First-principles data

compound; symmetry; case; method; remark; result
La4N2S3; C2/c, #15; +3% strain along [010], no Poisson relaxation; DFT-PBEsol; -; "strain energy per atom 9.009 meV atom⁻¹; σ_uniaxial (tensile > 0) 3.972 GPa"
Pt2PdFe; P4/mmm, #123; +0.75% uniaxial deformation along [110]; DFT (LDA); doubtful; "mean Fermi speed 2.569 10⁵ m/s; spin polarization near E_F -46.97 %"
Al2MgSe4; I-42m, #121; +3% equibiaxial strain in (001), other strain components zero; DFT-PBEsol; -; total (electronic + ionic) dielectric constant 8
Zn2CdSeS2; Cc, #9; -; PET-MAD-S 1.6 (machine-learned potential); -; "maximum phonon frequency at Γ (simulation cell) 313.4 1/cm; formation energy referenced to the Cc phases of CdZn2Se3 and CdZn2S3 4.216 meV atom⁻¹"